DFT results

PBEsol gives B diffusion in bulk hcp Ru (remark: the same calculation in r2SCAN missed its lab check) a diffusion barrier of interstitial B of 1.81 eV.

r²SCAN predicts that diffusion of boron in bulk tungsten (remark: this method missed its lab check) has a diffusion barrier of interstitial B of 1.70 eV.